- Y4Ga2O (I4/mmm): MACE-MPA-0 (machine-learned potential) C44 30.40 GPa, ν_H 0.275, longitudinal sound speed in the polycrystalline material 4.798 km/s, isotropic aggregate V_S 2.672 km/s, θ_D^el 310.8 K